How well do first-principles methods describe SnSe (Cmcm)?

Formation energy: calculated: DFT (PBE) -0.426 eV/atom; HSEsol -0.436 eV/atom; HSE06+D3 -0.495 eV/atom | measured: -94.5 kJ/mol, or -0.49 eV/atom (formation enthalpy, β, 298 K)